DFT results

When a two-dimensional (2D) nanosheet of TiSnSe$_{4}$ (in-plane ε$_{xx}$ = ε$_{yy}$ = +1.5%) is calculated with DFT (PBEsol) (remark: doubtful), the near-Fermi-level density of states (DOS, window half-width ≈ 0.2 eV) is 0.240 states/eV per atom.